r²SCAN+rVV10 gives Pb2US4I (#12) a highest spin moment in any atom-centred sphere of 1.20 Bohr magnetons.
r²SCAN+rVV10 gives C5H6O4Zn (#13) a shear modulus G of 8.8 GPa, an E-modulus of 23.2 GPa, a Poisson's coefficient ν of 0.31, a crystal density of 2.22 g cm⁻³, a hydrostatic bulk modulus of 17.8 GPa and an elastic anisotropy index Aᵁ of 3.3.
r2SCAN predicts that LaCuZn4 (#187) has an imaginary part of the dielectric constant due to interband transitions at 3 eV of 9.5 and an imaginary part of the dielectric constant due to interband transitions at 5 eV of 8.0.
GW (G0W0 from r²SCAN) predicts that Ba6SnNb4O18 (#166) has a calculated bandgap of 5.19 eV.
r2SCAN predicts that SrCdB2O5 (#15) has an energy above the convex hull of 0.0 meV/atom, a cohesion energy of 5.84 eV/atom and a crystal density of 4.68 g cm⁻³.
r²SCAN+U gives NaNiRhCl6 (#163) a shortest Rh–Cl distance of 2.35 angstrom, a shortest Ni–Cl distance of 2.41 angstrom and a shortest Na–Cl distance of 2.81 angstrom.
r²SCAN+U gives Rb2NaNpCl6 (#14) an average Rb Bader charge of 0.88 e, an average Na Bader charge of 0.89 e, an average Np Bader charge of 2.10 e and an average Cl Bader charge of -0.79 e.
r²SCAN+U gives CaV4O8 (#12) an E_f of -2.59 eV/atom.
r²SCAN+rVV10 predicts that CsBiHgBr6 (#149) has a ΔE(VB1–VB2) of 0.00 eV.
r2SCAN gives GdSeF (#129) a Curie–Weiss temperature of -0.11 K.
HSE06 gives CsMgVCl6 (C2) a calculated direct band gap of 3.01 eV.
r²SCAN+rVV10 gives Rb3La2YTe6 (#12) a Te 5s electron count per atom (filled states) of 1.7, a normalized first moment of the occupied Te 5s projected density of states about the VBM of -9.68 eV, a Te 5p electron count per atom (filled states) of 4.8 and a normalized first moment of the occupied Te 5p projected density of states about the VBM of -1.32 eV.
r2SCAN gives Fe2GaAl (#139) a DOS at the Fermi level of 0.38 per eV per atom.
r2SCAN gives Ta2CrFe (#63) an average Ta Bader charge of 0.58 e, an average Cr Bader charge of -0.17 e and an average Fe Bader charge of -0.99 e.
r2SCAN predicts that wurtzite manganese sulfide has a V_zz at the Mn nucleus of 0.074 ×10²¹ V/m², an EFG asymmetry parameter η at the Mn site of 0.84, an abs(C_Q) for Mn of 0.591 MHz, a highest Mn NQR frequency of 0.160 MHz, a V_zz at the S nucleus of 0.12 ×10²¹ V/m² and an EFG asymmetry parameter η at the S site of 0.48.
r2SCAN predicts that Re4Al11 (P-1) has a plasma frequency ω_p of 1.70 eV, an RMS Fermi velocity of 2.45 ×10⁵ m/s, a bulk resistivity × electron mean free path of 44.7 ×10⁻¹⁶ Ω m², a minimum plasma energy ħω_p of 1.23 eV, an ω_p,max of 1.92 eV and an electrical resistivity times electron mean free path (ρ·λ) for transport along the best axis of 36.3 ×10⁻¹⁶ Ω m².
HSE06 gives Fr2YAgF6 (#225) a calculated bandgap of 5.16 eV.
r²SCAN+rVV10 predicts that Na2SrThCl8 (#10) has an E_f of -2.45 eV/atom.
r²SCAN+rVV10 predicts that K4In2S5 (#2) has an E_f of -1.23 eV/atom.
r²SCAN shifted to the HSE06 gap predicts that MgAs2O6 (P63/mcm) has an ordinary refractive index at 589 nm of 1.86 and a refractive index at 589 nm for light polarized along c of 1.79.
r²SCAN+U predicts that MnNbMoO6 (#102) has a V_zz at the Mn nucleus of -4.54 ×10²¹ V/m², an EFG asymmetry parameter η at the Mn site of 0.51, an abs(C_Q) for Mn of 36.3 MHz, a highest Mn NQR frequency of 10.4 MHz, a V_zz at the Nb nucleus of -10.9 ×10²¹ V/m² and an EFG asymmetry parameter η at the Nb site of 0.79.
r²SCAN+rVV10 predicts that Nb2SiTe4 (#2) has a Bader volume averaged over Nb sites of 14.8 Å^3, a Bader volume averaged over Si sites of 16.1 Å^3 and a Bader volume averaged over Te sites of 33.8 Å^3.
r2SCAN gives Rb3LaPm2O6 (#12) (remark: 4f levels left out) an energy above the convex hull of 1 meV/atom and a crystal density of 5.71 g cm⁻³.
r2SCAN gives Mg4IrAg3 (#123) an Ir 5d electron count per atom (filled states) of 8.7, an iridium 5d band centre (filled states only, Fermi level at zero) of -2.16 eV, an Ag 4d electron count per atom (filled states) of 9.9 and a silver 4d band centre (filled states only, Fermi level at zero) of -5.37 eV.
r2SCAN predicts that SrZn (#221) has a Zn 3d electron count per atom (filled states) of 10 and a zinc 3d band centre (filled states only, Fermi level at zero) of -7.19 eV.
r2SCAN predicts that Y3Zn2Al9 (#71) has an yttrium 4d density of states at the Fermi energy per eV per yttrium atom of 0.47, a zinc 3d density of states at the Fermi energy per eV per zinc atom of 0.013 and an aluminum 3p density of states at the Fermi energy per eV per aluminum atom of 0.18.
r²SCAN+rVV10 predicts that C16H14Cl2CuN4S2 (#14) has a J_s of 0.027 T.
r2SCAN gives SrCaRu2Si2 (#99) a shortest Ru–Si distance of 2.39 angstrom, a shortest Ca–Ru distance of 2.99 angstrom and a shortest Sr–Ru distance of 3.18 angstrom.
r2SCAN gives Sc2Fe3Al9 (#15) a highest spin moment in any atom-centred sphere of 1.87 Bohr magnetons and a stabilization energy of the best altermagnetic state over the best competing magnetic state of -36 meV per magnetic atom.
r2SCAN gives Au2Be (#139) a shortest Au–Be distance of 2.51 angstrom.
r2SCAN gives Pt2Ag2B (P4/mbm) a Pt 5d electron count per atom (filled states) of 8.9, a platinum 5d band centre (filled states only, Fermi level at zero) of -3.95 eV, an Ag 4d electron count per atom (filled states) of 9.9, a silver 4d band centre (filled states only, Fermi level at zero) of -4.52 eV, a B 2p electron count per atom (filled states) of 2.5 and a boron 2p band centre (filled states only, Fermi level at zero) of -4.97 eV.
r²SCAN+rVV10 predicts that BaAg2GeTe3S (P1) has a calculated direct band gap of 0.23 eV and a calculated band gap including spin-orbit coupling of 0.24 eV.